{"compound": "ZnMg₃O₄", "space_group": "C2/m, no. 12", "system": "C2/m chemical order, 46% hetero-pairs", "method": "DFT-LDA", "E − E(C2/m order, 42% unlike pairs) [meV atom⁻¹]": -0.999}
{"compound": "InSc₃N₄", "space_group": "Cmmm, no. 65", "method": "HSE06 hybrid DFT", "remark": "doubtful: it includes the strain energy of another functional's geometry", "E − E(C2/m order, 42% unlike pairs) [meV atom⁻¹]": 2.364}